First-principles data

Calculations on the (110) surface of Fe4Co5 (I4/mmm) with the study of adsorption in BEEF-vdW (on RPBE's structures) yield a spread of the adsorption energy of O over BEEF-vdW's ensemble of 0.21 eV.
Calculations on orthorhombic Sc4Si2N(011) (Immm, no. 71) (slab: large) with the study of adsorption in BEEF-vdW (on RPBE's structures) yield a spread of the adsorption energy of O over BEEF-vdW's ensemble of 0.41 eV.
With the study of adsorption in BEEF-vdW (on RPBE's structures), we obtain for tetragonal Sc5Sb4Se(001) (I4/m, no. 87) (slab: large) a spread of the adsorption energy of O over BEEF-vdW's ensemble of 0.35 eV.
Calculations on anti-rutile Ti2N(110) with the study of adsorption in BEEF-vdW (on RPBE's structures) yield a spread of the adsorption energy of O over BEEF-vdW's ensemble of 0.28 eV.
With the study of adsorption in BEEF-vdW (on RPBE's structures), we obtain for monoclinic Fe3Al8(10-1) (C2/c, no. 15) a spread of the adsorption energy of O over BEEF-vdW's ensemble of 0.33 eV, a spread of the adsorption energy of N over BEEF-vdW's ensemble of 0.28 eV and a spread of the adsorption energy of N less that of O over BEEF-vdW's ensemble of 0.21 eV.
With the study of adsorption in BEEF-vdW (on RPBE's structures), we obtain for orthorhombic MnCoP(210) (Pnma, no. 62) a spread of the adsorption energy of O over BEEF-vdW's ensemble of 0.30 eV.
Calculations on the (103) surface of AgGe2Te3 (Immm) with the study of adsorption in BEEF-vdW (on RPBE's structures) yield a spread of the adsorption energy of O over BEEF-vdW's ensemble of 0.22 eV.
With the study of adsorption in BEEF-vdW (on RPBE's structures), we obtain for trigonal Ta2N(11-21) (P-31m, no. 162) a spread of the adsorption energy of O over BEEF-vdW's ensemble of 0.29 eV.
Calculations on the (0001) surface of Ti2Ge (P-62m) (slab: large) with the study of adsorption in BEEF-vdW (on RPBE's structures) yield a spread of the adsorption energy of O over BEEF-vdW's ensemble of 0.29 eV.
With the study of adsorption in BEEF-vdW (on RPBE's structures), we obtain for monoclinic ScMoO2(001) (P2/c, no. 13) a spread of the adsorption energy of O over BEEF-vdW's ensemble of 0.44 eV, a spread of the adsorption energy of N over BEEF-vdW's ensemble of 0.31 eV and a spread of the adsorption energy of N less that of O over BEEF-vdW's ensemble of 0.18 eV.
With the study of adsorption in BEEF-vdW (on RPBE's structures), we obtain for cubic Ti4CN3(100) (Pm-3m, no. 221) a spread of the adsorption energy of O over BEEF-vdW's ensemble of 0.39 eV.
With the study of adsorption in BEEF-vdW (on RPBE's structures), we obtain for L10 MnGa(101) a spread of the adsorption energy of O over BEEF-vdW's ensemble of 0.26 eV, a spread of the adsorption energy of N over BEEF-vdW's ensemble of 0.29 eV and a spread of the adsorption energy of N less that of O over BEEF-vdW's ensemble of 0.21 eV.